DFT results

transition-state theory on optB88-vdW//r2SCAN+rVV10 (no better than guessing on published processes) gives the initial uptake of tricarbonyl(trimethylenemethane)ruthenium after the inhibitor benzotriazole (100 Pa; a full layer wherever it stays) on bare (100) face of TiN vs. amorphous SiO2 with 4.1 OH per nm² (P_prec = 10 Pa) (remark: r2SCAN+rVV10 missed its lab check on sticking probabilities; first steps on ideal surfaces, not a film's selectivity; one patch of a glass that a learned potential made; the reference surface relaxed to a lower form; the slab has a lower form; this approach missed its lab check on selectivity; uptake on SiO2 is rough; uptake on TiN(100) is rough) a log10 of the uptake rate on TiN(100) over that on SiO2 (150 °C) of -69.8, a log10 of the uptake rate on TiN(100) over that on SiO2 (250 °C) of -53.9 and a log10 of the uptake rate on TiN(100) over that on SiO2 (350 °C) of -45.3.